[PBEsol on r²SCAN geometries] Ta on Ni's site in amorphous Ni50Ta50, mean over sites (remark: not checked against measurements; a learned potential made the glass; only 2 sites gave a value; sites were chosen for an easy hop of the host's atom): energy gained on bringing a Ni vacancy from far away to a neighbouring site = 0.24 eV
[DFT-PBEsol] monoclinic P21/c HfO2 with 18.8% cation-site Tb doping and 4.69% of O sites vacant for charge compensation, stress-free, one quasi-random Hf26Tb6O61 cell (remark: not checked against measurements): mean optical dielectric constant = 4.77
[HSE06 on r²SCAN geometries] BAs (F-43m) with C replacing 1.56% of the As atoms (5.7×10²⁰ cm⁻³), periodic array of neutral dopants, at the undoped r2SCAN lattice, no spin-orbit coupling (remark: not checked against measurements): Fermi level position below the valence band maximum = 0.248 eV, EC − EF = 2.045 eV
[r²SCAN on HSE06 geometries] hexagonal boron nitride, pair made of a N antisite on the B site and H in an interstitial position, at the measured lattice, charge 0, spin 1/2, about Cs symmetry, nucleus: B with 3 N at 1.44 to 1.45 Å, 3.06 Å from the atom with the most spin, mean of 2 alike: ¹¹B nuclear quadrupole coupling eQV_zz/h = 3.75 MHz, atomic spin population (Voronoi partitioning) = 0.000 electrons
[DFT-r2SCAN] RuAl [Pm-3m], Cd on Al's site (remark: not checked against measurements): defect formation energy of dissolved Cd, chemical potentials fixed by bulk Cd and bulk Al = 3.13 eV
[DFT-r2SCAN] a-In–Ga–Zn–O with cation ratio In:Ga:Zn = 1:2:1, O atom (bonded to 1 In and 2 Ga; 2.82 Å from the defect) at an O vacancy holding one H (charge -1; as H on metal; the missing O was bonded to 1 In, 1 Ga and 1 Zn; nearest metals Zn at 1.7 Å, Ga at 1.9 Å, In at 2.6 Å, Ga at 3.0 Å and Ga at 3.4 Å) (remark: not checked against measurements; a learned potential made the glass; it may ionize in a larger cell; metals trap two of the electrons, and in HSE06 such forms are almost never as stable as charge +1; without the cell's charged background, about 0.2 eV higher per unit of positive charge; with the core hole its sign may differ): O 1s binding energy shift in the initial-state approximation, relative to the O mean in the pristine film = 0.14 eV, O 1s binding energy shift in the initial-state approximation, relative to the same atom without the defect = -0.43 eV
[r²SCAN on HSE06 geometries] diamond-cubic Ge [Fd-3m], Hg on Ge's site, at the measured lattice, charge 0, spin 1, about C3v symmetry, nucleus: Ge with 4 Ge at 2.44 to 2.46 Å, 4.01 Å from the atom with the most spin, mean of 6 alike (remark: the ground state is unsure; probably depends on the cell's size; sensitive to the k-mesh; the isotropic part lacks core polarization): isotropic ⁷³Ge hyperfine constant = -1.62 MHz, ⁷³Ge dipolar hyperfine constant T (A∥ = a_iso + 2T) = -0.93 MHz
[r²SCAN+rVV10] aminated monoclinic HfO2(001), with 3.8 bridging NH2 and 3.8 bridging OH per nm², band of the Hf-N stretch of NH bonded to two Hf and Mo (mixed with the antisymmetric Hf-O stretch of OH bonded to two Hf; bend of OH bonded to two Hf and Mo; one mode per cell) at the reacting site after the step N-H* + MoO2Cl2 → N-MoO2Cl* + HCl, 1.1 nm² cell (remark: the product may have lower forms; less sure, as it couples to atoms that were held): contribution of the assigned motion to the band = 22 %
[LAK ΔSCF on r²SCAN geometries] amorphous In-Ga-Zn oxide (In:Ga:Zn = 4:1:1), In atom (neighbours O at 2.11, 2.21, 2.22 and 2.23 Å; H at 1.80 Å; nearest metal In at 3.29 Å; 1.8 Å from the defect) at interstitial H (charge -1; as H on metal; nearest metals In at 1.8 Å, In at 3.1 Å, In at 3.4 Å, In at 3.5 Å and In at 3.5 Å) (remark: not checked against measurements; a learned potential made the glass; usually not the lowest form at this charge; without the cell's charged background, about 0.2 eV higher per unit of positive charge): In 3d XPS binding energy shift vs. the mean over In atoms in the defect-free film = -0.29 eV
[r²SCAN+rVV10] Ta(NtBu)(NEt2)3 adsorbed on bare β-Si3N4(0001), coverage 0.67 per nm², intact (remark: the surface is metastable, as it has a lower form): substrate deformation energy E_def,sub = 1.18 eV, adsorbate contribution to the deformation energy = 2.39 eV, E_int between the deformed adsorbate and surface = -7.83 eV, nonlocal dispersion contribution to the adsorption energy = -1.35 eV
[DFT-r2SCAN] Pt-Al compound PtAl [P213], free-standing 1.22 nm thick (100) film, 10 atomic layers, both faces Al/Pt-terminated and cut 0.92 Å above the next Al/Pt layer, with 4.2 N atoms/nm² adsorbed in an ordered layer on the top face, 300 K, current along the more conductive in-plane <100> axis, by projection on atomic spheres (remark: the adsorbed layer is unstable against desorbing as molecules): fraction of the ballistic conductance carried by the adsorbed N atoms = 4.0 %, fraction of the ballistic conductance carried by layer 1 from the top (Al/Pt) = 11.1 %, fraction of the ballistic conductance carried by layer 2 from the top (Al/Pt) = 7.9 %, fraction of the ballistic conductance carried by layer 3 from the top (Al/Pt) = 9.6 %, fraction of the ballistic conductance carried by layer 4 from the top (Al/Pt) = 8.5 %, fraction of the ballistic conductance carried by layer 5 from the top (Al/Pt) = 8.2 %
[HSE06 on r²SCAN geometries] aluminium nitride [P63mc], Ni on Al's site at the threading edge (a-type) dislocation, Burgers vector 1/3⟨11-20⟩, line along [0001], glide plane (1-100), core structure: 4 ring, one defect per 10.0 Å of line (remark: the same calculation in r2SCAN missed its lab check in Si; the clean core has a lower form, which was corrected for; the core shifts or is rebuilt, so it depends on the defects' spacing): defect–dislocation interaction energy, attraction counted as positive, Fermi energy 0.5 eV above the valence band edge = 1.66 eV, defect–dislocation interaction energy, attraction counted as positive, Fermi energy 3.72 eV above the valence band edge = 1.51 eV
[ωB97M-V/C-PCM//B3LYP-D4] the aqueous cleavage of the Si-O bond of SiF3-OAl(OH)3⁻ (a cluster model of a silicate of Al) by HF2⁻, 3 further explicit waters, etchant at 1 mol/L, associative path (remark: this method missed its lab check; continuum solvation is poor at so high a charge; includes the metal's uptake of water; the metal may hold too few waters; forms with a further bridge, which can be much lower, were left out): Gibbs free energy of the reactant complex relative to the separated reactants at 25 °C = 26.3 kJ mol⁻¹, ΔG_TS1 relative to the sum of the isolated reactants (Si–F bond making, T = 25 °C) = 36.5 kJ mol⁻¹, G(first intermediate, adduct) − G(separated reactants) at 25 °C = -4.3 kJ mol⁻¹, Gibbs energy change from the separated reactants to transition state 2 (formation of the Si–O bond accompanied by hydrogen transfer) at 25 °C = 22.9 kJ mol⁻¹, ΔG(separated reactants → adduct Int2) at 25 °C = -4.6 kJ mol⁻¹, Gibbs free energy of TS3 (H transfer) relative to the separated reactants at 25 °C = 6.3 kJ mol⁻¹
[r²SCAN+rVV10] clean Ru(0001) surface, band of the symmetric C-H stretch of CH3 bonded to C (one mode per cell) at the reacting site before the step Et* + H* → C2H6 (earlier: C2H6 dissociates at a bond to H), 1.0 nm² cell (remark: not checked against measurements): infrared intensity per cell for polarization perpendicular to the surface = 15 km/mol
[HSE06//r²SCAN+rVV10] H-passivated 4H-SiC(000-1), one H on each outermost C, after 2.0 HF per nm² have been taken up, 0.98 nm² cell (remark: a rebuilt layer, which a real surface needn't reach; on the hexagonally stacked one of this polytype's two terraces; r2SCAN+rVV10 missed its lab check on level shifts): vacuum level shift relative to the unmodified surface, referenced to the electrostatic potential deep in the slab = 1.04 eV
[r²SCAN + Landauer transport] interstitial C atom at the boundary between fcc Ir grains meeting on (1 -4 1)/(-11 -4 5), asymmetric Σ27, 35.4°, site ranked 76 of 148 from the most stable by a learned potential, 1.06 solute atoms per nm² (remark: this method missed its lab check on pure metals' clean boundaries; the solute changed the boundary's structure): excess specific resistance relative to the clean boundary = 0.054 fΩ m², resistance-area product = 0.676 fΩ m², average electron reflection coefficient, incident from the (1 -4 1) grain = 58.3 %, average electron reflection coefficient, incident from the (-11 -4 5) grain = 57.5 %, Landauer–Büttiker conductance per unit area = 0.8564 ×10¹⁵ S/m²
[HSE06//r²SCAN+rVV10] initially bare InP(110), after adsorbing 0.7 O per nm², 1.47 nm² cell (remark: r2SCAN+rVV10 missed its lab check on level shifts; this coverage is unstable against its neighbours, or a lower structure was missed): valence band maximum of the slab's upper half relative to vacuum = -5.79 eV, local LUMO energy in the slab's upper half (vacuum level as zero) = -4.07 eV
[rev-vdW-DF2] MoF5(ads) on Si-terminated t-MoSi2(112) (I precoverage = 5.6 nm⁻²), 1.24 nm² cell (remark: the surface itself rearranges; the layer rearranges into a higher form than its reference, and a lower one may exist; the search may have missed a lower arrangement of the layer): net QTAIM charge on the adsorbate = -0.83 e, ΔΦ (after minus before adsorption) = 0.30 eV, highest harmonic wavenumber of the adsorbate = 673 1/cm
[HSE06 on r²SCAN+rVV10 geometries] polar o-ZrO2 with 6.25% of the cations replaced by Sr and 3.12% of the O sites left vacant as compensation, (001) film at +2% biaxial strain, one quasi-random Zr30Sr2O62 cell, lowest unconstrained path found for polarization reversal in 32 formula units (remark: not checked against measurements): ferroelectric switching barrier = 39.0 meV per formula unit
[LAK on r²SCAN geometries] a-In–Ga–Zn–O with cation ratio In:Ga:Zn = 2:1:3, In atom (with a share of the trapped electrons; neighbours O at 2.10, 2.17 and 2.28 Å; nearest metal Ga at 2.66 Å; 1.72 Å from the defect) at an O vacancy with one H 3.6 Å away (charge -1; as H on metal; the missing O was bonded to 1 In, 2 Ga and 1 Zn; the metals nearest to the vacant site are Ga at 1.3 Å, In at 1.7 Å, Zn at 2.7 Å, Ga at 3.1 Å and Zn at 3.3 Å) (remark: such values missed their lab check, which had only other elements; a learned potential made the glass; metals trap two of the electrons, and in HSE06 such forms are almost never as stable as charge +1; the sign means little, as η is near 1): ¹¹⁵In quadrupolar coupling constant C_Q = -325 MHz, asymmetry ηQ of the quadrupole coupling tensor = 0.89
[RPBE//rev-vdW-DF2] the reaction TiI4(g) + 6 SiH3Cl(g) → TiSi2(s) + SiI4(g) + 3 SiH2Cl2(g) + 6 H2(g) (remark: this method missed its lab check, putting depositions too far uphill): reaction energy (electronic) = 0.30 eV, free energy of reaction, ΔGr, at 200 °C and a partial pressure of 1 bar for each gas = -1.07 eV, free energy of reaction, ΔGr, at 300 °C and a partial pressure of 1 bar for each gas = -1.32 eV, free energy of reaction, ΔGr, at 400 °C and a partial pressure of 1 bar for each gas = -1.57 eV
[r²SCAN+rVV10 on rescaled PBEsol geometries] nickel disilicide, open step along [11-2] on the (111) surface, fluorite structure, unreconstructed, terrace ending in a whole Si-Ni-Si layer, one layer high, from the vicinal (597) surface with terraces 13.3 Å wide, third lowest-energy edge termination in PBEsol at midway chemical potentials, whose least coordinated atom is Ni with 4 neighbours, with 1 fewer Si atom per period than the crystal and its terraces would have (remark: this method missed its lab check): step formation energy per period at chemical potentials midway between the elemental limits = 1340 meV, step energy per unit length at chemical potentials midway between the pure-element limits = 203.6 meV/Å, E_step per period (Ni-rich, μ_Ni = μ of pure Ni) = 1069 meV, E_step per period (Si-rich, μ_Si = μ of pure Si) = 1612 meV
[DFT-r2SCAN] 4H-SiC (P63mc) with S on 2.78% of the Si sites (1.3×10²¹ cm⁻³), periodic array of neutral dopants, site beside 4 C (hexagonal), at the undoped r2SCAN lattice, site symmetry m, no spin-orbit coupling (remark: not checked against measurements): theoretical host bandgap before doping = 2.605 eV
[B3LYP-D4/C-PCM] fourth transition state in the aqueous oxidation of the Si-Si bond of Si(SiH3)F2-SiH3 (a cluster model of silicon) by HO2⁻, 1 further explicit water, etchant at 1 mol/L, multistep oxidation; at this point: 2 Si-O bonds form, Si-Si breaks, O-O breaks and H transfer: internuclear distance of the scissile Si–Si bond to the leaving group = 2.465 Å, magnitude of the imaginary wavenumber = 389 1/cm
[DFT-r2SCAN] rhenium [P63/mmc], Na diffusion via vacancies, on Re's site, paired with a vacancy of Re: Bader charge of Na in the lowest-energy configuration = 0.73 e, m_Na, lowest-energy state = 0 μ_B, ground-state relaxation volume = -1.4 Å3, nearest sodium-rhenium separation in the lowest-energy state = 2.71 Å
[PW6B95-D3(BJ)//ωB97X-D3(BJ)] the gas-phase protolysis Mo((CH3)3CN)2(N(CH3)2)2 + CH3CH(CH3)OH → Mo(CH3CH(CH3)O)((CH3)3CN)2(N(CH3)2) + HN(CH3)2 (remark: the same calculation in ωB97M-V missed its lab check on activation energies): H(TS) − H(separated reactants) at 298 K on the singlet (S = 0) surface = 4.3 kJ mol⁻¹
[r²SCAN+rVV10 on rev-vdW-DF2 geometries] bare Rh(111) surface, ordered monolayer of the thiol C11H25NS (R-SH → RS* + ½ H2, R = 11-aminoundecyl) (remark: this kind of calculation missed its lab check): optimal packing density among 4.02, 4.6 and 5.36 (lowest energy per molecule) = 4.02 molecules/nm²
[DFT-HSE06] α-Al2O3 [R-3c], Ga on Al's site next to La on Al's site, charge +2, spin 1, about C1 symmetry, nucleus: O with 2 Al at 1.89 to 1.94 Å, 1 Ga at 1.94 Å, 1 O at 2.17 Å and 1 La at 2.23 Å, 2.17 Å from the atom with the most spin: p-projected spin magnetization within the atom's PAW sphere = 0.244 electrons
[DFT-r2SCAN] tantalum disilicide [P6222], Y-for-Si substitution (remark: not checked against measurements): defect formation energy of dissolved Y, chemical potentials fixed by bulk Y and bulk Si = 3.20 eV
[DFT-r2SCAN] In diffusion along the coincidence interface of Rh(111) with O-terminated α-quartz SiO2(0001), matched at 13:4 surface cells, rotated by 13.9°, SiO2 strained by -1.5% and -1.5% (remark: this method missed its lab check; an idealized interface; metastable, as the host can rebuild around the defect): In interstitial(cy) energy relative to the In ground-state configuration there = 0.82 eV
[DFT-r2SCAN] oxygen vacancy (V_O) in the vicinity of the SiO2/Si(110) interface, 2.6 Å into the amorphous SiO2 from interface 1, total charge 0, reaction: Si-Si + H2 → Si-H + H-Si (remark: one path at one site in one model; may include a change elsewhere in the stack; only H's modes are counted; not checked against measurements): change in forward barrier height due to zero-point energy, for hydrogen = 0.021 eV, ZPE(TS) − ZPE(initial state), D isotope = 0.015 eV, ΔZPE of the reverse barrier with hydrogen = -0.118 eV, ZPE correction to the reverse activation energy (D) = -0.083 eV, zero-point energy contribution to ΔE of reaction, with hydrogen = 0.139 eV, ΔZPE of reaction for D = 0.098 eV
[DD-r²SCAN] bixbyite In2O3 [Ia-3], vacancy of In next to a vacancy of O, on the In site with 6 O neighbours at a mean 2.19 Å, net spin 2 μB at charge +3 and 1 μB at charge +2 (remark: the same atoms are lower as another defect; such values missed their lab check): reorganisation energy λ for q = +3, starting at the q = +2 equilibrium geometry = 1.06 eV, Huang-Rhys parameter for charge state +3, from the relaxed geometry of charge state +2 = 33, effective phonon energy ħΩ in charge state +3, along the +3/+2 configuration coordinate = 28 meV, reorganisation energy λ for q = +2, starting at the q = +3 equilibrium geometry = 1.16 eV, Huang-Rhys parameter for charge state +2, from the relaxed geometry of charge state +3 = 33, effective phonon energy ħΩ in charge state +2, along the +3/+2 configuration coordinate = 31 meV